Calculated properties

compound; case; functional; remark; co-adsorption energy of both molecules before reaction (negative if bound) [eV]; reaction energy (from the separated reactants to the separated products) [eV]; reaction energy (from the separated reactants to the adsorbed products, before desorption) [eV]; desorption energy of the gaseous product [eV]
α-cristobalite SiO2(101) at a hydroxyl coverage of 4.9 nm⁻² (one OH per silanol Si); reaction O-H* + SiCl4 + MeNH2 → O-SiCl3* + MeNH2·HCl (first ligand exchange), cell area 1.63 nm²; HSE06-D3(BJ)//r²SCAN+rVV10 with a CCSD(T) cluster correction; not checked against measurements; -1.38; -0.92; -2.55; 1.63